* triclinic C16H14N4NiO6S4 (space group P-1): r2SCAN+rVV10 nearest neighbours (C–S) 1.72 Å, nearest neighbours (Ni–S) 2.16 Å